Calculated properties

Cu2SrSe2 [P-3m1, no. 164] was studied in HSE03, where its calculated VBM–CBM gap equals 1.57 eV.

Sr2LiAgIn4Si2 [Amm2] was studied in HSE03, where its calculated VBM–CBM gap equals 0.00 eV.

Within HSE06 hybrid DFT, MoCo2CuAl4 [R-3m, no. 166] is found to have a calculated VBM–CBM gap of 0.00 eV.

SnTiF6 [Fm-3m, no. 225] was studied in DFT (PBEsol), where its calculated VBM–CBM gap equals 2.50 eV.

TaCoNi [Cmcm] was studied in r2SCAN meta-GGA, where its calculated VBM–CBM gap equals 0.00 eV.

MgGeF6 [P-31c, no. 163] was studied in HSEsol, where its calculated VBM–CBM gap equals 8.38 eV.

Sc3TaCo4 [P4/mmm, no. 123] was studied in DFT-LDA, where its calculated VBM–CBM gap equals 0.00 eV.

ZnP2 [Pna2_1, no. 33] (at 20 GPa) was studied in HSE06 hybrid DFT, where its calculated VBM–CBM gap equals 1.95 eV. In the lab, ZnP2 (black modification (type 2)) at ambient pressure shows a band gap of 1.6 eV (single crystal, 2 K, from C exciton series, E parallel to c).

Within LAK, L10 PdFe [P4/mmm] (remark: not the ground state) is found to have a calculated VBM–CBM gap of 0.00 eV.

2H-SnS2 (applied [1-100]–[11-20] shear of +1.2%) was studied in HSE06+D3, where its calculated VBM–CBM gap equals 2.40 eV. Experiment gives unstrained SnS2 (CdI2 type, P-3m1) a band gap of 2.22 eV (single crystal, 300 K, indirect, allowed transitions, optical absorption).

hexagonal WSi2 (uniaxial ε_[0001] = +2%, ε⊥ = 0) was studied in DFT (PBEsol) (remark: doubtful: the gap is so narrow that the bands may be crossed or inverted), where its calculated VBM–CBM gap equals 0.08 eV. Experiment gives WSi2 (hexagonal, P6222) a band gap of 0.4 eV (film, thermal gap from intrinsic region above 800 K, metastable phase, sheet resistivity vs temperature).

Within DD-RSH-CAM, ordered MgSe0.125Te0.875 [Fmm2, no. 42] (-1.5% equibiaxial strain in (100)) is found to have a calculated VBM–CBM gap of 3.53 eV.

Within r2SCAN meta-GGA, RbLaV2O6 [Fm-3m] is found to have a calculated VBM–CBM gap of 0.00 eV.

Sn3ZnS4 [Pm-3m] was studied in LDA+SOC, where its calculated VBM–CBM gap equals 0.00 eV.

Within TM, Sr2RhCoSi2 [P-4m2, no. 115] (+1.2% equibiaxial strain in (001)) is found to have a calculated VBM–CBM gap of 0.00 eV.

LaNi4Si [Cmmm, no. 65] was studied in vdW-DF-cx, where its calculated VBM–CBM gap equals 0.00 eV.